Simulation summary

When BH2F adsorbed on Mo(321) is calculated with rev-vdW-DF2, the d(B_ads–Mo_surf), shortest is 2.35 Å, the d(H_ads–Mo_surf), shortest is 1.87 Å, the B–H bond length in the adsorbate is 1.33 Å and the B–F bond length in the adsorbate is 1.41 Å.